DFT results

Compound  Space group  Case  Theory  Result
Sc4V6C9  P2/m  interstitial He  DFT-r2SCAN  binding energy of an extra helium atom to the host lattice -2.10 eV; relaxation volume of one He interstitial 3.6 Å3; M$_{tot}$(host cell + one He atom) − M$_{tot}$(host cell) 0.00 Bohr magnetons
Sc$_2$RhGa  Fm$\bar{3}$m  -  DFT-r2SCAN  bulk modulus B 116 GPa